Simulation summary

We ran PBEsol on r2SCAN+rVV10 geometries on a free-standing (101) film of 8 cation layers cut from polar orthorhombic (Pca21) HfO2 (polar axis c, at -3% biaxial strain, bare, faces named by its polarization as cut) (remark: not checked against measurements; the film left that phase as it relaxed, and what it became depends on the search) and found that its excess energy per surface area (mean of both faces, relative to the equally strained crystal) is 1.787 J/m², its energy relative to the bulk monoclinic (P21/c) phase without strain is 617.8 meV per cation and its vacuum level at the polarization's positive face minus that at its negative face is 0.00 eV.
When a single Zn impurity atom in amorphous BN with sp² bonding (charge state 0, averaged over cells) is calculated with DD-PBE0 on r2SCAN geometries (remark: not checked against measurements; the glass is a bond-switching model; charge or spin leaves the guest in some cells; an electronic state is unsure; may be too low, as a lower state was found), the barrier to migrate 10 Å from its lowest site is 3.36 eV.
When the reaction Si4H10(g) → Si2H5* + Si2H5* (dissociative adsorption) at two bonded surface atoms (bare Ge and bare Ge) on otherwise hydrogen-terminated Ge(110) surface (1.36 nm² simulation cell) is calculated with rev-vdW-DF2//r2SCAN+rVV10 (remark: r2SCAN+rVV10 missed its lab check on barriers), the activation barrier (from the adsorbed state) is 0.87 eV, the transition-state energy (relative to the separated reactants) is 0.31 eV, the reverse barrier is 1.97 eV and the overall barrier (largest rise from any state to a later one) is 0.87 eV.
We ran r2SCAN on an O atom (bonded to 2 In and 1 Ga at 1.86 to 2.11 Å) in non-crystalline InGaZnO4 formed by cooling at 270 kelvin per picosecond (no defects, quench #3) (remark: such values missed their lab check; a learned potential made the glass) and found that its quadrupole coupling C_Q of ¹⁷O is 4.43 MHz and its field-gradient asymmetry η is 0.88.
We ran r2SCAN+rVV10//rev-vdW-DF2 on an adsorbed layer of CH3O on Al-terminated Al3Ti(110) (periodic surface cell of 1.4 square nanometres) (remark: not checked against measurements) and found that its mean formation energy per adsorbate (0.7 per nm², against CH4(g), H2O(g) and H2(g)) is -0.23 eV, its mean formation energy per adsorbate (2.9 per nm², against CH4(g), H2O(g) and H2(g)) is -0.33 eV, its mean formation energy per adsorbate (4.3 per nm², against CH4(g), H2O(g) and H2(g)) is -0.28 eV, its mean formation energy per adsorbate (5.7 per nm², against CH4(g), H2O(g) and H2(g)) is -0.25 eV and its mean formation energy per adsorbate (7.1 per nm², against CH4(g), H2O(g) and H2(g)) is -0.21 eV.
We ran rev-vdW-DF2 on (CH3)3CNH on Al-terminated Al3Ta(110) and found that its shortest bond from adsorbate N to surface Al is 2.01 Å, its longest C-C bond length within the adsorbate is 1.53 Å and its C-N bond length within the adsorbate is 1.51 Å.
When a surface Al atom (bonded to 5 O, and to N of the adsorbate; 1.8 Å below the adsorbate-free surface's top heavy atom) beside intact adsorbed Mo(NMe2)4 on amorphous Al2O3 with 7.2 OH groups/nm² (adsorbate coverage of 0.90 per nm²) is calculated with r2SCAN ΔSCF on r2SCAN+rVV10 geometries (remark: its lab check passed, but had no case like this; one small patch, and a learned potential made the glass; the surface is metastable, as it has a lower form; at best metastable, as a reacted form is lower), the core-level Al 2p3/2 binding-energy shift (relative to the substrate's own line) is 0.25 eV, the initial-state part of the Al 2p3/2 shift (relative to the substrate's own line) is 0.40 eV and the final-state (screening) part of the Al 2p3/2 shift (relative to the substrate's own line) is -0.15 eV.
When a parallel bilayer of H-MoTe2 sliding from AbA BcB to AbA CaC stacking (sites lettered from the bottom, anions in capitals) is calculated with optB86b-vdW (remark: not checked against measurements; sensitive to the choice of valence shells), the interlayer binding energy is 24.70 meV/Å², the sliding barrier is 22.09 meV per unit cell, the sliding barrier per area is 2.060 meV/Å² and the peak interlayer shear stress is 516 MPa.
When the reaction CH2C(O)CHC(CH)O* → CH2C(O)CHC(C)O* + H* on Ru(0001) is calculated with RPBE//rev-vdW-DF2 (remark: not checked against measurements), the reaction energy (each species adsorbed separately) is -0.20 eV.
We ran HSE06 on r2SCAN geometries on InGaZnO4:Hf (R3m, 11.1% substitution on the In site, [Hf] = 1.4×10²¹ cm⁻³) (gallium and zinc occupying different crystal layers, neutral dopant superlattice, r2SCAN cell parameters of the undoped host, site symmetry m (C_s), SOC excluded) (remark: not checked against measurements; another form is close in energy, and other methods may prefer it) and found that its band velocity relative to the undoped band's (corrected for the array's band folding, at the Fermi surface) is 1, its spectral weight kept by the unfolded band (at the Fermi surface) is 97 %, its share of the band on Hf (at the Fermi surface) is 1.2 % and its share of the band on the replaced atom before doping (at the Fermi surface) is 2.9 %.
We ran CCSD(T)//ωB97X-D3(BJ) on electron-impact cracking of RuO3F gas to RuO2F⁺ + O + 2e⁻ (remark: not checked against measurements; some of this molecule's thresholds have a large triples correction; a ground state's spin is unsure; spin-contaminated) and found that its thermochemical threshold energy at 0 K is 14.25 eV.
We ran PBE0-D3(BJ)//ωB97X-D3(BJ) on the gas-phase dissociative ionization e⁻ + SbOBr3 → SbBr3⁺ + O + 2 e⁻ (remark: not checked against measurements) and found that its thermochemical threshold energy at 0 K is 11.85 eV.
We ran PBEsol on rescaled r2SCAN geometries on an isolated [111] wire in vacuum, 1.56 nm in diameter, of AlIr (space group Pm-3m, cubic) (74 atoms per unit cell, composition Al37Ir37) and found that its density of states at the Fermi level is 0.410 states/(eV atom).
We ran transition-state theory on optB88-vdW//r2SCAN+rVV10 on the reaction C4H12NOSi* + H* → C4H13NOSi at a full inhibitor layer of bis(dimethylamino)dimethylsilane (bound by SiMe2(NMe2)2 + H* → SiC4H12N* + C2H7N; 2.1 per nm²) on amorphous SiO2 with 4.1 OH/nm² (1.45 nm² periodic slab model) (remark: r2SCAN+rVV10 missed its lab check on layers' densities and losses; a lower path may exist; one patch of a glass that a learned potential made; the products lie above the transition state; the slab has a lower form) and found that its Arrhenius activation energy of the forward reaction (250 °C) is 1.55 eV and its log10 of the rate constant of the forward reaction in s⁻¹ (250 °C) is -2.2.
We ran rev-vdW-DF2//r2SCAN+rVV10 on the reaction Ru(tmm)(CO)3 → Ru(tmm)(CO)2* + CO* (Ru(tmm)(CO)3 = tricarbonyl(trimethylenemethane)ruthenium) at a full inhibitor layer of methanethiol (bound by MeSH → CH3S* + ½ H2; 6.1 per nm²), less one molecule per cell, on clean Cu(111) surface (1.48 nm² periodic slab model) (remark: not checked against measurements; a spectator ligand has slipped on or left its metal; an unconfirmed saddle; the inhibitors move aside, over an unknown barrier; the top may be a constrained point on the way into the layer) and found that its transition-state energy (relative to the separated reactants) is 1.29 eV, its activation barrier (from the adsorbed state) is 2.00 eV and its shift of the transition-state energy by the inhibitor (inhibited less uninhibited surface, each at its best site) is 1.36 eV.
When the Σ29 (730)[001] symmetric tilt grain boundary in diamond-cubic Si is calculated with PBEsol (remark: not checked against measurements), the grain boundary energy is 0.461 J/m².